DFT results

crystal	system	method	remark	lower limit of log10 of the uptake rate on Ru(0001) over that on SiOCH (250 °C)	lower limit of log10 of the uptake rate on Ru(0001) over that on SiOCH (350 °C)	upper limit of log10 of the uptake rate on Ru(0001) over that on SiOCH (250 °C)	upper limit of log10 of the uptake rate on Ru(0001) over that on SiOCH (350 °C)
bare Ru(0001) versus methylated amorphous SiO2 (a model of SiOCH), with 2.8 Si-CH3 and 1.4 OH per nm²	initial uptake of tricarbonyl(trimethylenemethane)ruthenium after the inhibitor bis(dimethylamino)dimethylsilane (100 Pa; a layer with a one-molecule gap in each cell wherever it stays, which leaves SiOCH with none), precursor at 10 Pa	transition-state theory on rev-vdW-DF2//r2SCAN+rVV10 (no better than guessing on published processes)	this method missed its lab check on sticking probabilities; first steps on ideal surfaces, not a film's selectivity; one patch of a glass that a learned potential made; the limits are for a further step that takes 1 s or no time; the slab may have a lower form; this approach missed its lab check on selectivity; uptake on Ru(0001) may be too high; uptake on SiOCH may be too low	9.9	9.0	12.3	13.1